First-principles data

| formula | symmetry | case | theory | remark | isotropic component of the ⁹¹Zr hyperfine tensor [MHz] |
|---|---|---|---|---|---|
| monoclinic ZrO2 | P21/c | Ge on Zr's site next to Sc on Zr's site, charge 0, spin 1/2, about C1 symmetry, nucleus: Zr with 7 O at 2.04 to 2.33 Å, 2.17 Å from the atom with the most spin | DD-PBE0 on HSE06 geometries | a lower, rearranged state exists; the isotropic part is numerically unsure by about 3 MHz; the isotropic part lacks core polarization | 12.5 |